{"formula": "MoF5* + Zn* -> MoF4* + ZnF* on Mo (110)", "xc": "RPBE//rev-vdW-DF2", "remark": "only an estimate, as no saddle converged", "activation barrier from the separately adsorbed reactants [eV]": 0.71}
{"formula": "CH2CCHC* + O* -> CHCCHC* + OH* on Ru (0001)", "xc": "r2SCAN+rVV10//rev-vdW-DF2", "remark": "the same calculation in rev-vdW-DF2 missed its lab check", "activation barrier from the separately adsorbed reactants [eV]": 1.60}